Simulation summary

- α-quartz SiO<sub>2</sub> (P3<sub>2</sub>21, trigonal), interstitial carbon atom, q = -2: r2SCAN average partial charge from Bader analysis of 2 oxygen atoms 3.1 Å away from the defect center -1.62 e, Bader charge on a single O atom at 3.3 Å from the defect centre -1.63 e, Bader charge on a single Si atom at 3.4 Å from the defect centre 3.22 e, average partial charge from Bader analysis of 2 oxygen atoms 3.5 Å away from the defect center -1.62 e, Bader charge on a single O atom at 4.0 Å from the defect centre -1.60 e